uncovered (111) face of iridium, surface Ir atom (bonded to 9 Ir, and to Ti of the adsorbate; level with the adsorbate-free surface's top heavy atom) beside intact adsorbed TiI4, coverage 0.98 per nm² by r2SCAN on r2SCAN+rVV10 geometries (remark: partly dissociated, with a bond stretched by over 18%; at best metastable, as a reacted form is lower) -> Bader charge of Ir (ground state) -0.29 e, Bader charge of Ir (with the core hole, counting its charge) -0.41 e